At the r²SCAN+rVV10 level, GaSbTe₂ (space group R-3m) shows a spectral reflectance R(λ) at 450 nm of 79 %, a spectral reflectance R(λ) at 550 nm of 71 %, a spectral reflectance R(λ) at 633 nm of 78 % and a spectral reflectance R(λ) at 650 nm of 79 %.
According to r2SCAN, ScHf2Zn2 (space group Cmcm) has a spectral reflectance R(λ) at 450 nm of 54 %, a spectral reflectance R(λ) at 550 nm of 54 %, a spectral reflectance R(λ) at 633 nm of 54 % and a spectral reflectance R(λ) at 650 nm of 54 %.
According to r2SCAN, Ca₃Ni₇Al₂ (space group R-3m) has a spectral reflectance R(λ) at 450 nm of 48 %, a spectral reflectance R(λ) at 550 nm of 58 %, a spectral reflectance R(λ) at 633 nm of 64 % and a spectral reflectance R(λ) at 650 nm of 65 %.
According to r2SCAN, Hf₃Ni₈Cu (space group R3m) has a spectral reflectance R(λ) at 450 nm of 56 %, a spectral reflectance R(λ) at 550 nm of 61 %, a spectral reflectance R(λ) at 633 nm of 65 % and a spectral reflectance R(λ) at 650 nm of 66 %.
According to r2SCAN, DyZn₁₂ (space group I4/mmm) has a spectral reflectance R(λ) at 450 nm of 71 %, a spectral reflectance R(λ) at 550 nm of 66 %, a spectral reflectance R(λ) at 633 nm of 60 % and a spectral reflectance R(λ) at 650 nm of 60 %.
At the r2SCAN level, Sc₅Mg₂RuRh₂ (space group P4/mbm) shows a spectral reflectance R(λ) at 450 nm of 49 %, a spectral reflectance R(λ) at 550 nm of 52 %, a spectral reflectance R(λ) at 633 nm of 58 % and a spectral reflectance R(λ) at 650 nm of 59 %.
According to r2SCAN, Zr3S4 (space group Cmmm) has a spectral reflectance R(λ) at 450 nm of 16 %, a spectral reflectance R(λ) at 550 nm of 56 %, a spectral reflectance R(λ) at 633 nm of 69 % and a spectral reflectance R(λ) at 650 nm of 71 %.
According to r2SCAN, Ba₂Pt₄Ga₃Al (space group P-4m2) has a spectral reflectance R(λ) at 450 nm of 49 %, a spectral reflectance R(λ) at 550 nm of 58 %, a spectral reflectance R(λ) at 633 nm of 66 % and a spectral reflectance R(λ) at 650 nm of 65 %.
According to r2SCAN, ZrAg2Zn (space group P4mm) has a spectral reflectance R(λ) at 450 nm of 49 %, a spectral reflectance R(λ) at 550 nm of 58 %, a spectral reflectance R(λ) at 633 nm of 64 % and a spectral reflectance R(λ) at 650 nm of 65 %.
According to r2SCAN, Ag5Zn2In2 (space group P-1) has a spectral reflectance R(λ) at 450 nm of 78 %, a spectral reflectance R(λ) at 550 nm of 79 %, a spectral reflectance R(λ) at 633 nm of 81 % and a spectral reflectance R(λ) at 650 nm of 81 %.
According to r2SCAN, MgAuZn11 (space group C2/m) has a spectral reflectance R(λ) at 450 nm of 79 %, a spectral reflectance R(λ) at 550 nm of 78 %, a spectral reflectance R(λ) at 633 nm of 78 % and a spectral reflectance R(λ) at 650 nm of 77 %.
According to r2SCAN, Sc₂Rh₅B₂Sb (space group P4/mbm) has a spectral reflectance R(λ) at 450 nm of 46 %, a spectral reflectance R(λ) at 550 nm of 49 %, a spectral reflectance R(λ) at 633 nm of 48 % and a spectral reflectance R(λ) at 650 nm of 49 %.
According to r2SCAN, Ba₃Mg₇In₂ (space group P2/m) has a spectral reflectance R(λ) at 450 nm of 54 %, a spectral reflectance R(λ) at 550 nm of 60 %, a spectral reflectance R(λ) at 633 nm of 59 % and a spectral reflectance R(λ) at 650 nm of 59 %.
At the r2SCAN level, NbPdPt (space group Imm2) shows a spectral reflectance R(λ) at 450 nm of 54 %, a spectral reflectance R(λ) at 550 nm of 55 %, a spectral reflectance R(λ) at 633 nm of 55 % and a spectral reflectance R(λ) at 650 nm of 56 %.
According to r²SCAN+rVV10, Sr2Au2BiP (space group P-6m2) has a spectral reflectance R(λ) at 450 nm of 46 %, a spectral reflectance R(λ) at 550 nm of 49 %, a spectral reflectance R(λ) at 633 nm of 46 % and a spectral reflectance R(λ) at 650 nm of 46 %.
At the r2SCAN level, FeHC5O4 (space group C2/m) shows a spectral reflectance R(λ) at 450 nm of 13 %, a spectral reflectance R(λ) at 550 nm of 13 %, a spectral reflectance R(λ) at 633 nm of 11 % and a spectral reflectance R(λ) at 650 nm of 11 %.